alpha-SnO [P4/nmm], interstitial Mn; r2SCAN+rVV10 with HSE06 band edges (remark: a lower state may be missing; a further charge may be stable; this method missed its lab check); highest stable charge: 1 e; lowest stable charge: 0.00 e
sphalerite (zinc sulfide), Li-on-Zn substitution; DD-RSH-CAM (remark: a lower state may be missing; a further charge may be stable; this method missed its lab check); highest stable charge: 1 e; lowest stable charge: -1 e
luzonite Ga₀.₇₅Al₀.₂₅As [P4̄3m], interstitial W, an ordered alloy; HSE06 (remark: a lower state may be missing; a further charge may be stable; a charge may not be stable; this method missed its lab check); highest stable charge: 3 e
cubic scandium oxide, La-on-Sc substitution, on the 8a site with 6 O neighbours at a mean 2.12 Å; HSE06 (remark: the carriers may be the host's own; a charge may not be stable); highest stable charge: 2 e
ordered Mg₀.₂₅Zn₀.₇₅Se [P4̄3m], Ga-on-Zn substitution, an ordered alloy; r2SCAN with HSE06 band edges (remark: a further charge may be stable; this method missed its lab check); highest stable charge: 1 e; lowest stable charge: 0.00 e
ordered GeSe₀.₂₅S₀.₇₅ [P1̄], Al-on-Ge substitution, an ordered alloy, on the 2i site with 3 S neighbours at a mean 2.44 Å; HSE06 (remark: not checked against measurements); highest stable charge: 1 e; lowest stable charge: -1 e
rocksalt lead sulfide, interstitial Si; DD-RSH-CAM (remark: a further charge may be stable; a lower state may be missing; this method missed its lab check); highest stable charge: 4 e; lowest stable charge: 0.00 e
trigonal tellurium [P3₁21], substitutional Bi impurity; DD-RSH-CAM (remark: this method missed its lab check); highest stable charge: 0.00 e; lowest stable charge: -1 e
ordered GeSe₀.₇₅S₀.₂₅ [P1̄], Sc-on-Ge substitution, an ordered alloy, on the 2i site with 1 S + 2 Se neighbours at a mean 2.53 Å; HSE06 (remark: a further charge may be stable; this method missed its lab check); highest stable charge: 1 e; lowest stable charge: 0.00 e
zincblende zinc selenide [F4̄3m], interstitial O; r2SCAN with HSE06 band edges (remark: a lower state may be missing); highest stable charge: 1 e
indium antimonide-I, Pt-on-In substitution; DD-RSH-CAM (remark: this method missed its lab check); highest stable charge: 1 e
rhombohedral yttrium oxyfluoride [R3̄m], Pb-on-Y substitution; DD-RSH-CAM (remark: a further charge may be stable; this method missed its lab check); highest stable charge: 1 e; lowest stable charge: -1 e
ordered Ga₀.₂₅Al₀.₇₅P [P4̄3m], interstitial Pd, an ordered alloy; r2SCAN with HSE06 band edges (remark: a lower state may be missing; a further charge may be stable; a charge may not be stable); highest stable charge: 2 e
zinc orthostannate [P4₁22], interstitial Ti; r2SCAN with HSE06 band edges (remark: a lower state may be missing; the guest may have taken a host atom's site; a further charge may be stable); highest stable charge: 4 e
rhombohedral LaAlO3 [R-3c], interstitial C; HSE06 (remark: a lower state may be missing; a further charge may be stable; this method missed its lab check); highest stable charge: 4 e; lowest stable charge: -2 e
rhombohedral bismuth telluride, Ge-on-Bi substitution; r2SCAN+rVV10 with HSE06 band edges (remark: this method missed its lab check); highest stable charge: 0.00 e; lowest stable charge: -1 e
B-Ta2O5 [C2/c], Bi on Ta's site; r2SCAN with HSE06 band edges (remark: a further charge may be stable); highest stable charge: 1 e
ordered AlSb₀.₇₅As₀.₂₅ [P4̄3m], Cd-on-Al substitution, an ordered alloy; DD-RSH-CAM (remark: a further charge may be stable; this method missed its lab check); highest stable charge: 0.00 e; lowest stable charge: -1 e
ordered Mg₀.₅Zn₀.₅O [Pmc2₁], In-on-Mg substitution, an ordered alloy; HSE06 (remark: a lower state may be missing; a further charge may be stable; this method missed its lab check); highest stable charge: 1 e; lowest stable charge: 0.00 e
ordered PbZr₀.₅Ti₀.₅O₃ [R3m], As-on-O substitution, on the 9b site with 1 Zr + 1 Ti + 1 Pb neighbours at a mean 2.19 Å; r2SCAN with HSE06 band edges (remark: a further charge may be stable; this method missed its lab check); highest stable charge: 7 e
ordered Mg₀.₅Zn₀.₅Se [P4̄m2], interstitial Au, an ordered alloy; DD-RSH-CAM (remark: a lower state may be missing; this method missed its lab check); highest stable charge: 1 e; lowest stable charge: -1 e
1T-HfS2 [P-3m1], Ir on Hf's site; HSE06 (remark: a further charge may be stable); highest stable charge: 0.00 e; lowest stable charge: -1 e
InAl3P4 [P-43m], interstitial H, an ordered alloy; DD-RSH-CAM (remark: a lower state may be missing; this method missed its lab check); highest stable charge: 1 e; lowest stable charge: -1 e
rhombohedral aluminum fluoride, S-on-F substitution; DD-RSH-CAM (remark: the carriers may be the host's own; a charge may not be stable; this method missed its lab check); highest stable charge: 5 e